DFT results

Sb for Si in plane 1 (site 2, with 2 Ti, 2 Ge and 2 Si as neighbours) at a contact of amorphous Ti0.33(Si,Ge)0.67 on Si0.5Ge0.5, sample 4 by HSE06 + SOC => segregation energy with respect to a bulk site -0.685 eV, ΔΦBn -0.131 eV
a Σ3(111) grain boundary in Mo with its roomy atom taken out by LDA (VASP, on a learned potential's structure) => E_seg per defect -2.85 eV